(101)-oriented alpha-cristobalite SiO₂ with 4.9 Q3 Si-OH surface sites per nm², band of the Si-O stretch of OH bonded to Si (2 modes per cell) at the reacting site before the step Mg-O-H* + Hf(NMe2)4 → Mg-O-Hf(NMe2)3* + HNMe2 (earlier: MgCp2 binds at O-H and loses Cp as CpH, then H2O replaces the grafted group's Cp with OH, releasing CpH), cell area 1.6 nm²
functional: PBEsol
remark: not checked against measurements; other bonds also changed, which the equation doesn't show
infrared intensity (per cell, field normal to the surface): 120 km/mol